{"formula": "Ba2CaReO6", "sg": "I4/m", "xc": "WC", "electronic DOS in a window of about ±0.4 eV centered on the Fermi energy [states/eV per atom]": 0.437}
{"formula": "orthorhombic Ca2Ag3AlSn4", "sg": "C222", "case": "substitutional zinc impurity at the tin site (Zn_Sn) (site 3 of 3), on 1 of 12 sublattice sites", "xc": "r2SCAN", "length of lattice vector a [Å]": 6.199, "lattice parameter b [Å]": 6.234, "length of lattice vector c [Å]": 12.33, "⟨dNN⟩ (dopant site, 5-fold coordination) [Å]": 2.618, "volume change per atom [%]": -1.423}
{"formula": "orthorhombic Pt5Pd2Zn", "sg": "Pbam", "case": "substitutional manganese impurity at the platinum site (Mn_Pt) (site 3 of 3), dopant: Mn, 5%", "xc": "r2SCAN", "electronic DOS in a window of about ±0.4 eV centered on the Fermi energy [states/eV per atom]": 0.965, "near-EF spin polarization [%]": -1.40, "largest atomic spin magnetic moment [μB]": 4.168}
{"formula": "monoclinic Ti2V3C4", "sg": "C2/m", "xc": "PBEsol", "min. optical phonon freq. at Γ (imag. as negative) [cm⁻¹]": 223.2}
{"formula": "β-strontium orthosilicate", "sg": "P21/c", "case": "substitutional silver impurity at the strontium site (Ag_Sr) (8-fold site), on 1 of 8 sublattice sites", "xc": "r2SCAN", "total spin moment per cell [μB]": 1, "largest atomic spin magnetic moment [μB]": 0.432}
{"formula": "orthorhombic CdSiN2", "sg": "Pna21", "case": "(010) surface plane, thickness t = 10.0 Å", "xc": "HSE06", "computed minimum direct band gap [eV]": 2.942}
{"formula": "trigonal Co2NiCu", "sg": "P3m1", "case": "(11-20) surface plane, thickness t = 4.9 Å", "xc": "r2SCAN", "electronic DOS in a window of about ±0.2 eV centered on the Fermi energy [states/eV per atom]": 0.745, "near-EF spin polarization [%]": -59.03, "largest atomic spin magnetic moment [μB]": 2.108}
{"formula": "InGa3TeSe3", "sg": "Cm", "xc": "r2SCAN+D4", "electron effective mass m* [m_e]": 0.15}